Simulation summary

We ran hybrid DFT (HSE06) on monoclinic CdSn5S6 (Pm) and found that its theoretical direct band gap is 1.308 eV.
When Na3As (P63/mmc) (on the lattice of Na3Sb) is calculated with HSE03, the theoretical direct band gap is 0.191 eV.
We ran DFT-PBE on orthorhombic PbGe9 (Imm2) (under uniaxial strain of -4.5% in the [100] direction) and found that its lattice constant a is 3.967 Å, its unit-cell parameter b is 20.93 Å, its lattice parameter c is 6.017 Å, its density ρ is 5.722 g/cc, its mean nearest-neighbour distance is 2.505 Å and its minimum distance from Pb to its nearest neighbors is 2.698 Å.
When MnN2O6 (Pa-3) (+2% uniaxial strain along [111]) is calculated with DFT-PBE, the highest spin moment of any atom is 4.843 Bohr magnetons.